YMoO4 (space group C2/c) by PBEsol+U (remark: without LO-TO splitting) → highest-frequency Γ mode without LO–TO splitting 792 cm⁻¹